Compound & Symmetry & System & Theory & Result \\
\hline
monoclinic HfO₂ & - & carbon replacing oxygen paired with tantalum replacing hafnium (C_O–Ta_Hf), charge +2, spin 1/2, on the O site with 3 Hf at a mean 2.08 Å, about C1 symmetry, nucleus: Hf with 6 O at 2.06 to 2.24 Å and 1 C at 2.28 Å, 2.28 Å from the atom with the most spin & HSE06 & Voronoi spin population of the atom 0.006 electrons; d-orbital spin population in the atom's PAW sphere 0.003 electrons \\
4H-SiC & P6₃mc & boron replacing silicon paired with a carbon-on-silicon antisite defect (B_Si–C_Si), 4H polytype, charge 0, spin 1/2, on the quasi-cubic site of Si and the quasi-cubic site of Si, about C1 symmetry, nucleus: Si with 4 C at 1.87 to 1.90 Å, 1.9 Å from the atom with the most spin & PBEsol on HSE06 geometries & Voronoi spin population of the atom 0.010 electrons \\